CsCl-type LaP | PBEsol | DOS within ~0.2 eV of E<sub>F</sub> 0.455 states/eV per atom | Fermi-surface average of v<sub>F</sub> 3.701 10⁵ m/s
TaNbIr6 [P-6m2], +1.5% biaxial strain in the (0001) plane | TPSS | DOS within ~0.2 eV of E<sub>F</sub> 0.375 states/eV per atom
Ni5GaSe2 [I4/mmm], -1% biaxial strain in the (001) plane | LDA | DOS within ~0.2 eV of E<sub>F</sub> 0.526 states/eV per atom
CoPd<sub>7</sub>Si<sub>2</sub> [I4/mmm] | PBEsol+SOC (remark: doubtful) | DOS within ~0.2 eV of E<sub>F</sub> 0.676 states/eV per atom
BaIrSiO<sub>6</sub> [P312] | r2SCAN | DOS within ~0.2 eV of E<sub>F</sub> 0.187 states/eV per atom | spin polarization near the Fermi level 64.63 % | largest local magnetic moment (spin contribution) 1.521 Bohr magnetons
TaMoCo [P3m1] | LDA | DOS within ~0.2 eV of E<sub>F</sub> 1.169 states/eV per atom | Fermi-surface average of v<sub>F</sub> 3.309 10⁵ m/s | spin polarization near the Fermi level -11.93 % | largest local magnetic moment (spin contribution) 0.667 Bohr magnetons
Re<sub>3</sub>S<sub>5</sub>Se [P3m1] | r²SCAN+D3(BJ) | DOS within ~0.2 eV of E<sub>F</sub> 0.876 states/eV per atom
U2Ta [P6/mmm] | r2SCAN | DOS within ~0.2 eV of E<sub>F</sub> 1.370 states/eV per atom | Fermi-surface average of v<sub>F</sub> 2.250 10⁵ m/s
LuSnO [P4/nmm], on the lattice of GdSnO | HSE06 | DOS within ~0.2 eV of E<sub>F</sub> 0.155 states/eV per atom
Ta<sub>3</sub>Os [Pm-3n], -1.5% [110] uniaxial strain | r2SCAN | DOS within ~0.2 eV of E<sub>F</sub> 0.555 states/eV per atom | total energy per atom referenced to zero strain 3.352 meV per atom | uniaxial tensile stress (negative in compression) -4.156 GPa
La2MnAlO6 [R-3] | PBEsol+SOC | DOS within ~0.2 eV of E<sub>F</sub> 0.305 states/eV per atom | largest local magnetic moment (spin contribution) 3.534 Bohr magnetons | max. abs. orbital moment on a single atom 0.014 Bohr magnetons
Sn3Te4 [R-3m], -0.75% biaxial strain in the (0001) plane | HSE06 | DOS within ~0.2 eV of E<sub>F</sub> 0.179 states/eV per atom
MoPd [R-3m] | HSE06 | DOS within ~0.2 eV of E<sub>F</sub> 0.757 states/eV per atom | Fermi-surface average of v<sub>F</sub> 7.269 10⁵ m/s
ZrPdHg<sub>2</sub> [P4/mmm] | HSE06 | DOS within ~0.2 eV of E<sub>F</sub> 0.593 states/eV per atom
KLaAs [Imm2] | revTPSS | DOS within ~0.2 eV of E<sub>F</sub> 0.602 states/eV per atom
Sc<sub>3</sub>Rh<sub>2</sub>Pt [P4/mmm] | HISS (remark: doubtful: the k-mesh, or the interpolation on it, may be too coarse) | DOS within ~0.2 eV of E<sub>F</sub> 0.273 states/eV per atom
ScHfMn<sub>4</sub> [P4/mmm], lattice parameters set to ScTiMn<sub>4</sub> values | PBEsol | DOS within ~0.2 eV of E<sub>F</sub> 1.280 states/eV per atom | largest local magnetic moment (spin contribution) 0.000 Bohr magnetons
VPdS<sub>2</sub> [P-6m2] | LDA | DOS within ~0.2 eV of E<sub>F</sub> 0.512 states/eV per atom | Fermi-surface average of v<sub>F</sub> 3.301 10⁵ m/s
BaFeRhO6 [P312], at 3 GPa | BLYP (remark: doubtful) | DOS within ~0.2 eV of E<sub>F</sub> 0.258 states/eV per atom | spin polarization near the Fermi level 48.35 % | largest local magnetic moment (spin contribution) 1.921 Bohr magnetons
ZrCdAl<sub>2</sub> [P4/mmm], lattice parameters set to ZrGaAl<sub>2</sub> values | PBEsol | DOS within ~0.2 eV of E<sub>F</sub> 0.253 states/eV per atom | Fermi-surface average of v<sub>F</sub> 8.034 10⁵ m/s | polycrystalline shear modulus in the Voigt-Reuss-Hill approximation 86.89 GPa | Hill Young's modulus E<sub>H</sub> 216.8 GPa | elastic constant C<sub>11</sub> 253.8 GPa | elastic constant C<sub>12</sub> 123.0 GPa
Ba<sub>5</sub>Sn [P4/mmm], lattice parameters set to Ba<sub>5</sub>Ga values | optPBE-vdW (remark: doubtful) | DOS within ~0.2 eV of E<sub>F</sub> 1.462 states/eV per atom
IrRu<sub>3</sub> [Pm-3m] | r²SCAN+SOC | DOS within ~0.2 eV of E<sub>F</sub> 0.894 states/eV per atom
Cs<sub>2</sub>IrF<sub>6</sub> [Fm-3m], biaxial ε<sub>∥</sub> = +3%, (111) plane | r2SCAN | DOS within ~0.2 eV of E<sub>F</sub> 0.707 states/eV per atom | spin polarization near the Fermi level -99.87 % | largest local magnetic moment (spin contribution) 0.727 Bohr magnetons | total energy per atom referenced to zero strain -0.978 meV per atom | direction-averaged in-plane stress σ<sub>ip</sub> (positive for tension) 0.656 GPa
YNi2Ga [P63/mmc], -3% biaxial strain in the (0001) plane | r2SCAN | DOS within ~0.2 eV of E<sub>F</sub> 0.581 states/eV per atom | total energy per atom referenced to zero strain 26.00 meV per atom | direction-averaged in-plane stress σ<sub>ip</sub> (positive for tension) -8.316 GPa
Au<sub>2</sub>SbSe [R-3m] | r²SCAN+SOC | DOS within ~0.2 eV of E<sub>F</sub> 0.405 states/eV per atom | Fermi-surface average of v<sub>F</sub> 8.259 10⁵ m/s
PtSi [P6<sub>3</sub>/mmc], lattice parameters set to PtGe values | PBEsol | DOS within ~0.2 eV of E<sub>F</sub> 0.384 states/eV per atom | Fermi-surface average of v<sub>F</sub> 8.396 10⁵ m/s | polycrystalline shear modulus in the Voigt-Reuss-Hill approximation 51.71 GPa | Hill Young's modulus E<sub>H</sub> 137.4 GPa | elastic constant C<sub>11</sub> 184.6 GPa | elastic constant C<sub>12</sub> 113.2 GPa
CdPbP<sub>2</sub> [P-4m2] | r2SCAN | DOS within ~0.2 eV of E<sub>F</sub> 0.071 states/eV per atom
ZrNiSi<sub>2</sub> [Pmn2<sub>1</sub>] | r2SCAN | DOS within ~0.2 eV of E<sub>F</sub> 0.275 states/eV per atom
V<sub>6</sub>RhGa [Pm-3] | vdW-DF3-opt1 | DOS within ~0.2 eV of E<sub>F</sub> 1.134 states/eV per atom
V2RuNi2Si4 [P3m1] | LDA | DOS within ~0.2 eV of E<sub>F</sub> 0.814 states/eV per atom | spin polarization near the Fermi level 6.95 % | largest local magnetic moment (spin contribution) 0.278 Bohr magnetons
Sr4Se3 [R-3m] | PBEsol | DOS within ~0.2 eV of E<sub>F</sub> 0.291 states/eV per atom | polycrystalline shear modulus in the Voigt-Reuss-Hill approximation 17.98 GPa | Hill Young's modulus E<sub>H</sub> 45.81 GPa | elastic constant C<sub>11</sub> 59.53 GPa | elastic constant C<sub>12</sub> 21.29 GPa | elastic constant C<sub>13</sub> 20.23 GPa
Ga<sub>2</sub>B<sub>2</sub>N<sub>3</sub>Sb [P3m1] | vdW-DF-cx | DOS within ~0.2 eV of E<sub>F</sub> 0.181 states/eV per atom